ordered Hf0.5Ti0.5H2 (P4/mmm) by PBEsol => volume 8 Å³/atom